First-principles data

When a Zn atom (bonded to 5 O at 1.90 to 2.37 Å) in low-density amorphous InGaZnO4 (4.75 g/cm³) (pristine, quenched model 2) is calculated with DFT (r2SCAN) (remark: such values missed their lab check; a learned potential made the glass), the electric quadrupole interaction constant C_Q(⁶⁷Zn) is 15.9 MHz and the η (EFG) is 0.42.